Calculated properties

We ran hybrid DFT (HSE06) on Ba2LaRuO6 (R-3) (+3% uniaxial strain along [0001], other dimensions held) and found that its computed band gap is 2.27 eV.
When Ga2InPAs2 (No. 156) (-3% biaxial strain in the (0001) plane) is calculated with vdW-DF2, the computed band gap is 0.00 eV.
We ran r2SCAN+rVV10 on CuSnOS (No. 129) and found that its computed band gap is 0.00 eV.
We ran HSEsol on C8H2F4S4 (No. 12) (at 4.5 GPa) and found that its computed band gap is 2.67 eV.